[r2SCAN+rVV10//rev-vdW-DF2] CoCl2* + H* -> CoCl* + HCl* on Co/Si-terminated CoSi2 (110) (remark: the same calculation in rev-vdW-DF2 missed its lab check): Ea relative to separately adsorbed reactants = 1.67 eV